DFT results

Compound & Space group & Functional & Total magnetic moment per atom [Bohr magnetons per atom] \\
\hline
potassium hydrogen sulfate (KHSO₄) & Pna2₁ & r²SCAN & 0.00 \\
Li₃V₂O₅ & C2/m & r²SCAN & 0.00 \\
CdMn3Te4 & I-42m & r²SCAN & 0.00 \\
W₂HI₂Br₃ & Ama2 & r²SCAN+U+rVV10 & 0.75 \\